Computed values

r2SCAN gives a (001) slab of orthorhombic Fe<sub>4</sub>Ni [Fmmm, No. 69] a surface energy of 2.41 J/m².